* protonolysis reaction WF6(g) + CH3SH(g) → W(CH3S)F5(g) + HF(g): ωB97M-V//ωB97X-D3(BJ) (remark: this method missed its lab check on activation energies) activation enthalpy at 298 K (from separated reactants, singlet path) 94.9 kJ/mol
* the gas-phase protolysis Ni(CH2CHCH2)Cp + HBr → Ni(CH2CHCH2)Br + CpH: PBE0-D3(BJ)//ωB97X-D3(BJ) (remark: the same calculation in ωB97M-V missed its lab check on activation energies) activation enthalpy at 298 K (from separated reactants, singlet path) 30.3 kJ/mol
* gas-phase abstraction Ti(N(CH3)2)2Cl2 + OH → Ti(CH3NCH2)(N(CH3)2)Cl2 + H2O: ωB97M-V//ωB97X-D3(BJ) (remark: this method missed its lab check on activation energies) activation enthalpy at 298 K (from separated reactants, doublet path) -103.3 kJ/mol
* protonolysis reaction MoCl3F2(g) + HF(g) → MoCl2F3(g) + HCl(g): CCSD(T)//ωB97X-D3(BJ) (remark: the same calculation in ωB97M-V missed its lab check on activation energies; the saddle lies below the separated products; its basis overbinds saddles with such heavy atoms, so the barrier is probably too low) activation enthalpy at 298 K (from separated reactants, doublet path) -3.5 kJ/mol
* gas-phase silylation Ir(acac)(CO)2 + Si2Cl6 → Ir(SiCl3)(CO)2 + SiCl3OC(CH3)(CHC(CH3)(O)), acac: acetylacetonate: r2SCAN-D4//ωB97X-D3(BJ) (remark: not checked against measurements; part of the path wasn't followed, so the barrier may be higher) activation enthalpy at 298 K (from separated reactants, singlet path) 143.2 kJ/mol
* protonolysis reaction Ti(OH)3I(g) + H2O(g) → Ti(OH)4(g) + HI(g): PW6B95-D3(BJ)//ωB97X-D3(BJ) (remark: the same calculation in ωB97M-V missed its lab check on activation energies; the saddle lies below the separated products) activation enthalpy at 298 K (from separated reactants, singlet path) 14.1 kJ/mol
* protonolysis reaction Mo(CH2CHCH2)4(g) + CH3OH(g) → Mo(CH2CHCH2)3(CH3O)(g) + CH3CHCH2(g): ωB97M-V//ωB97X-D3(BJ) (remark: this method missed its lab check on activation energies) activation enthalpy at 298 K (from separated reactants, singlet path) 70.4 kJ/mol
* protonolysis reaction Hf(CH3O)3F(g) + CH3OH(g) → Hf(CH3O)4(g) + HF(g): ωB97M-V//ωB97X-D3(BJ) (remark: this method missed its lab check on activation energies; the saddle lies below the separated products) activation enthalpy at 298 K (from separated reactants, singlet path) 3.0 kJ/mol
* the gas-phase ligand exchange WHF5 + SiH4 → WH2F4 + SiH3F: PW6B95-D3(BJ)//ωB97X-D3(BJ) (remark: not checked against measurements) activation enthalpy at 298 K (from separated reactants, singlet path) 18.5 kJ/mol
* the gas-phase oxidative addition RhH(PF3)3 + SiH2Cl2 → RhH(SiH2Cl)Cl(PF3)3: PBE0-D3(BJ)//ωB97X-D3(BJ) (remark: the same calculation in ωB97M-V missed its lab check on activation energies) activation enthalpy at 298 K (from separated reactants, singlet path) 19.9 kJ/mol
* protonolysis reaction Hf(CH3O)3(NH2)(g) + NH3(g) → Hf(CH3O)2(NH2)2(g) + CH3OH(g): PBE0-D3(BJ)//ωB97X-D3(BJ) (remark: the same calculation in ωB97M-V missed its lab check on activation energies; the saddle lies below the separated products) activation enthalpy at 298 K (from separated reactants, singlet path) 18.9 kJ/mol
* gas-phase protolysis Ir(MeCp)(chd) + HBr → Ir(chd)Br + MeCpH, MeCpH: 1-methylcyclopentadiene, chd: 1,3-cyclohexadiene: r2SCAN-D4//ωB97X-D3(BJ) (remark: the same calculation in ωB97M-V missed its lab check on activation energies; the saddle lies below the separated products) activation enthalpy at 298 K (from separated reactants, singlet path) 71.6 kJ/mol